DFT results

Task: estimate the r2SCAN meta-GGA result for cubic La2O (#227).
Answer: weight gain in the first step of nickel uptake 8.9 %